Calculated properties

Within transition-state theory on ωB97M-V//r²SCAN+rVV10, the reaction Hf(NMe2)4 → HfC8H24N4(H)* (in which the surface's O-H bond parts, with what it took from the surface in brackets; Hf(NMe2)4 = tetrakis(dimethylamido)hafnium) at a full inhibitor layer of CF3C2H4SH (bound by CF3C2H4SH + OH* → C3H4SF3* + H2O; 3.3 per nm²) on a-HfO₂ (6.7 OH/nm²) (1.19 nm² surface unit cell, gas-phase pressure of 10 Pa) (remark: not checked against measurements; from a constrained structure, not a true saddle; one patch of a glass that a learned potential made; with estimated vibrations) is found to have an activation energy of the reaction from the adsorbed state, from the local Arrhenius slope at 250 °C of 0.23 eV, a log10 of the first-order rate constant for reaction of the adsorbed species, in s⁻¹, at 250 °C of 7.7, a log k_b (base 10, backward reaction, s⁻¹) at 250 °C of 6.9 and a log10 of the forward rate per site in s⁻¹ at 250 °C, ignoring the reverse reaction of 0.2.